Calculated properties

According to r2SCAN, GaAlRh3Fe (I4/mmm) has a net spin moment of 0.7 μ_B/atom.
At the LDA level, FeMg3O4 (Pm-3m) (remark: not the ground state) shows a net spin moment of 0.0 μ_B/atom.
According to TPSS, L21 AlNi2Mn has a net spin moment of 1.0 μ_B/atom.
At the PBEsol level, AlMn2Sc2 (Immm) shows a net spin moment of 0.1 μ_B/atom.
At the r2SCAN level, AlMn2B2 MAB phase (Cmmm) (-1% axial strain in the [100] direction) shows a net spin moment of 0.2 μ_B/atom.
At the OFR2 level, Li3RhO4 (Cmmm) (remark: not the ground state) shows a net spin moment of 0.2 μ_B/atom.
At the BLYP level, TlNi2Pd (P4/mmm) shows a net spin moment of 0.2 μ_B/atom.
According to PBEsol, Ni2Pd5Ag3 (Pm) has a net spin moment of 0.2 μ_B/atom.
At the N12 level, Mn2Ge2STe3 (R3m) (remark: not the ground state) shows a net spin moment of 1.0 μ_B/atom.
At the LDA+SOC level, MnAg2AuS4 (I-42m) shows a net spin moment of 0.3 μ_B/atom.
According to HSE06, Ga3GdO6 (R3) (+2.4% axial strain in the [0001] direction) has a net spin moment of 0.7 μ_B/atom.
According to HSE06, AlNi2AgO4 (I-42m) (-1.2% (110) biaxial strain) has a net spin moment of 0.5 μ_B/atom.
At the B1WC level, ScGdO3 (Pnma) (+2% axial strain in the [100] direction) shows a net spin moment of 1.4 μ_B/atom.
According to r2SCAN, Ag5Ti3 (Amm2) has a net spin moment of 0.4 μ_B/atom.
At the r2SCAN level, CuCo2Nb (Fm-3m) (using the NbCo2Al cell parameters) shows a net spin moment of 0.5 μ_B/atom.
According to LDA, Mg6LaTi (P4/mmm) (remark: not the ground state) has a net spin moment of 0.0 μ_B/atom.
At the HSE06 level, Zn5NiO6 (C2/m) (+3% shear strain between [100] and [010]) shows a net spin moment of 0.2 μ_B/atom.
According to r2SCAN, FeGe2 (I4/mcm) (+1.6% (110) biaxial strain) has a net spin moment of 0.6 μ_B/atom.
At the PBEsol+SOC level, VCsI3 (P63/mmc) (remark: not the ground state) shows a net spin moment of 0.6 μ_B/atom.
According to r²SCAN+rVV10, HfFe5 (F-43m) (at 7.5 GPa) has a net spin moment of 1.9 μ_B/atom.
According to HSE06, VAlCs2Te4 (C2) has a net spin moment of 0.2 μ_B/atom.
At the PBEsol+SOC level, Mn2Pd3Cu (P4/mmm) shows a net spin moment of 0.0 μ_B/atom.
At the r2SCAN level, CoNiGa2 (P4/mmm) shows a net spin moment of 0.3 μ_B/atom.
According to HSE12s, VO2 (P63mc) has a net spin moment of 0.3 μ_B/atom.